- zinc-blende BN (110)/Al (110) interface: r²SCAN+rVV10 (remark: this method missed its lab check) electronic permittivity of the film along the normal 4.47
- LaOCl (001)/Ni (110) interface: r²SCAN+rVV10 (remark: this method missed its lab check) electronic permittivity of the film along the normal 3.95
- SiO₂ (101) [P4₁2₁2]/graphene interface: r²SCAN+rVV10 (remark: this method missed its lab check) electronic permittivity of the film along the normal 2.26
- rhombohedral Al₂O₃ (0001)/Rh (111) interface: r²SCAN+rVV10 (remark: this method missed its lab check) electronic permittivity of the film along the normal 3.09
- monoclinic HfO₂ (111̄)/WSi₂ (001) interface: r²SCAN+rVV10 (remark: this method missed its lab check) electronic permittivity of the film along the normal 4.52
- YF₃ (010)/rock-salt NbN (100) interface: r²SCAN+rVV10 (remark: this method missed its lab check) electronic permittivity of the film along the normal 2.59
- MgAl₂O₄ (100)/Pt (100) interface: r²SCAN+rVV10 (remark: this method missed its lab check) electronic permittivity of the film along the normal 2.94
- MgF₂ (110)/rock-salt NbN (100) interface: r²SCAN+rVV10 (remark: this method missed its lab check) electronic permittivity of the film along the normal 1.96
- YScO₃ (100)/ML WS₂ interface: r²SCAN+rVV10 (remark: this method missed its lab check) electronic permittivity of the film along the normal 4.43
- trigonal SiO₂ (101̄0)/ML MoS₂ interface: r²SCAN+rVV10 (remark: this method missed its lab check) electronic permittivity of the film along the normal 2.43
- LaOF (100)/Nb (110) interface: r²SCAN+rVV10 (remark: this method missed its lab check) electronic permittivity of the film along the normal 3.55
- P4/nmm BiOCl(001) on P42/mnm MoO2(100): r²SCAN+rVV10 (remark: this method missed its lab check) electronic permittivity of the film along the normal 4.76
- P63mc AlN(11-20) on P63mc MoN(11-20): r²SCAN+rVV10 (remark: this method missed its lab check) electronic permittivity of the film along the normal 4.19
- LaOF (001)/TiAl (110) interface: r²SCAN+rVV10 (remark: this method missed its lab check) electronic permittivity of the film along the normal 3.15
- epitaxial Y₂O₃/Si (111) interface: r²SCAN+rVV10 (remark: not checked against measurements) electronic permittivity of the film along the normal 3.79
- tetragonal BaTiO₃ (110) (distorted by relaxation)/ML WSe₂ interface: r²SCAN+rVV10 (remark: this method missed its lab check) electronic permittivity of the film along the normal 5.59
- AlN (101̄0)/RuAl (100) interface: r²SCAN+rVV10 (remark: this method missed its lab check) electronic permittivity of the film along the normal 4.20
- BaF₂ (111)/Ag (111) interface: r²SCAN+rVV10 (remark: this method missed its lab check) electronic permittivity of the film along the normal 2.30
- t-ZrO₂ (001)/Mo (100) interface: r²SCAN+rVV10 (remark: this method missed its lab check) electronic permittivity of the film along the normal 4.69
- triclinic HfZrO₄ (001)/Mo (100) interface: r²SCAN+rVV10 (remark: this method missed its lab check) electronic permittivity of the film along the normal 4.52
- Fd-3m ZnGa2O4(100) on Fm-3m Au(100): r²SCAN+rVV10 (remark: this method missed its lab check) electronic permittivity of the film along the normal 4.03
- MgF₂ (100)/Ag (100) interface: r²SCAN+rVV10 (remark: this method missed its lab check) electronic permittivity of the film along the normal 1.96
- HfSiO₄ (110)/WC (101̄1) interface: r²SCAN+rVV10 (remark: this method missed its lab check) electronic permittivity of the film along the normal 3.67
- PbZrO₃ (001) (distorted by relaxation)/Cu (100) interface: r²SCAN+rVV10 (remark: this method missed its lab check) electronic permittivity of the film along the normal 5.73
- trigonal La₂O₃ (0001)/Mo (111) interface: r²SCAN+rVV10 (remark: this method missed its lab check) electronic permittivity of the film along the normal 4.42
- Aea2 Si2CN4(100) on Fm-3m Ni(110): r²SCAN+rVV10 (remark: this method missed its lab check) electronic permittivity of the film along the normal 2.89
- La₂Hf₂O₇ (110)/Al (110) interface: r²SCAN+rVV10 (remark: this method missed its lab check) electronic permittivity of the film along the normal 4.33
- SrHfO₃ (010)/Cu (100) interface: r²SCAN+rVV10 (remark: this method missed its lab check) electronic permittivity of the film along the normal 4.09
- HfSiO₄ (101)/CoSi₂ (110) interface: r²SCAN+rVV10 (remark: this method missed its lab check) electronic permittivity of the film along the normal 3.77
- Si₂N₂O (110)/body-centered cubic W (100) interface: r²SCAN+rVV10 (remark: this method missed its lab check) electronic permittivity of the film along the normal 3.20
- YOF (011̄2)/Fe (110) interface: r²SCAN+rVV10 (remark: this method missed its lab check) electronic permittivity of the film along the normal 3.31
- Pbam PbZrO3(001), distorted by relaxation, on Fm-3m TiC(100): r²SCAN+rVV10 (remark: this method missed its lab check) electronic permittivity of the film along the normal 5.73